First-principles data

Task: estimate the SOGGA result for rubidium nickel indium chloride (RbNiInCl6) in #149.
Answer: magnetic moment 0.22 μB/atom

Q: What does r2SCAN give for the (100) surface of CrCoPt2 in I4/mmm (3.7 Å film) (remark: not the ground state)?
A: The magnetic moment is 1.70 μB/atom.

Q: What does r2SCAN give for the (100) facet of Pt-Ni-Al compound Pt6Ni5Al in #12 (19.4-Å-thick slab)?
A: The magnetic moment is 0.50 μB/atom.

Q: What does PBEsol give for the (11-20) surface of U2AsN2 in P-3m1 (5.7 Å film)?
A: The magnetic moment is 0.51 μB/atom.

Task: estimate the LDA result for copper manganese telluride (Cu4MnTe4) in #121.
Answer: magnetic moment 0.37 μB/atom

Task: estimate the MS1 result for silver chromium telluride (AgCrTe2) in #166.
Answer: magnetic moment 0.75 μB/atom

Task: estimate the r2SCAN result for the (100) facet of Ir-Co-Ni compound IrCo7Ni2 in #12 (12.5-Å-thick slab).
Answer: magnetic moment 1.49 μB/atom

Q: What does WC give for the (11-20) surface of CuCrS2 in R3m (6.9 Å film)?
A: The magnetic moment is 0.75 μB/atom.

Q: What does r2SCAN give for Mn2CuAs2O8 in P-1?
A: The magnetic moment is 0.85 μB/atom.

Task: estimate the HSE06 result for the (11-20) facet of Pt-Pd-Ni compound PtPdNi2 in #166 (8.0-Å-thick slab).
Answer: magnetic moment 0.71 μB/atom

Task: estimate the MVS result for the hexagonal UPt3(0001) surface (9.9-Å-thick slab).
Answer: magnetic moment 0.53 μB/atom

Q: What does r2SCAN give for a sheet of Mg2VBr6 in C2/m (2 layers)?
A: The magnetic moment is 0.33 μB/atom.

Task: estimate the rVV10 result for a (100)-cut slab of scandium manganese silicide (ScMnSi) (film thickness ~8 Å, plane indexed on the ordered lattice).
Answer: magnetic moment 0.61 μB/atom

Task: estimate the HSE06 result for a (001) film of MgRuO4 (about 10 Å thick (on the ordered crystal's own axes), with Se for the outermost O).
Answer: magnetic moment 0.17 μB/atom

Task: estimate the HSE06 result for CoNi4Pd in P4/mmm.
Answer: magnetic moment 0.97 μB/atom

Task: estimate the PBEsol result for the (100) surface of Ti2Pt3Zn in C2/m (12.3 Å film).
Answer: magnetic moment 0.02 μB/atom

Q: What does LDA give for the (100) facet of Ni-Au-Cu compound Ni2AuCu in #119 (7.3-Å-thick slab)?
A: The magnetic moment is 0.23 μB/atom.

Task: estimate the HSE06 result for a (100) film of Ni2AuZn (about 8 Å thick (on the ordered crystal's own axes), with Pt for the outermost Au).
Answer: magnetic moment 0.48 μB/atom

Task: estimate the r2SCAN result for Sr2Fe2OSe2F2 in #139.
Answer: magnetic moment 0.89 μB/atom

Task: estimate the PBEsol result for the (11-20) facet of cesium cobalt fluoride (CsCoF3) in #194 (9.3-Å-thick slab).
Answer: magnetic moment 0.60 μB/atom

Q: What does r2SCAN+rVV10 give for the SrFeO2Cl(110) surface in #12 (10.8-Å-thick slab) (remark: not the ground state)?
A: The magnetic moment is 1.00 μB/atom.

Task: estimate the HSE06 result for the Pu-Pt compound Pu2Pt in #62.
Answer: magnetic moment 3.83 μB/atom

Task: estimate the PBEsol result for the (110) surface of ScTiCo2 in Fm-3m (4.3 Å film).
Answer: magnetic moment 0.00 μB/atom

Q: What does HISS give for the (100) facet of niobium manganese silicide (Nb2MnSi2) in #127 (6.3-Å-thick slab) (remark: not the ground state)?
A: The magnetic moment is 0.43 μB/atom.

Q: What does HSE06 give for the (010) facet of Mn-Ga-Al compound Mn6Ga5Al in #65 (17.1-Å-thick slab)?
A: The magnetic moment is 1.84 μB/atom.

Task: estimate the LDA result for the (11-20) facet of Ni-Cu compound NiCu3 in #187 (6.2-Å-thick slab).
Answer: magnetic moment 0.04 μB/atom

Task: estimate the HSE06 result for the (11-20) surface of FePd3 in R-3m (6.8 Å film) (remark: doubtful: the cells may be in different spin or electronic states, so their differences needn't come from the stated change).
Answer: magnetic moment 1.02 μB/atom

Q: What does PBEsol+U give for potassium nickel oxide (K2NiO2) in #139?
A: The magnetic moment is 0.40 μB/atom.

Q: What does LDA give for chromium palladium telluride (Cr2PdTe6) in #162?
A: The magnetic moment is 0.56 μB/atom.

Task: estimate the PBEsol result for a (10-10)-cut slab of Y-Zn-Ga compound YZn2Ga (thickness ≈ 7 Å, indices referred to the ordered cell, Gd substituted for the outermost Y).
Answer: magnetic moment 0.90 μB/atom

Q: What does HSE06 give for the CoI2O6(100) surface in #4 (10.8-Å-thick slab)?
A: The magnetic moment is 0.33 μB/atom.

Q: What does PBEsol give for a (110)-cut slab of ordered NbW0.5Mo0.5 (approximately 9 Å thick, with Cr on the outermost Mo sites)?
A: The magnetic moment is 0.08 μB/atom.